Computed values

A substitutional beryllium atom (Be<sub>C</sub>) in diamond (carbon) (charge 0, spin 1, about Cs symmetry) was studied in DD-PBE0 on HSE06 geometries (remark: such values missed their lab check; not corrected for spin contamination; D's sign means little), where its spin-spin dipolar zero-field splitting parameter D equals 2102 MHz and its absolute value of the rhombic ZFS parameter E (spin-spin part) equals 624 MHz.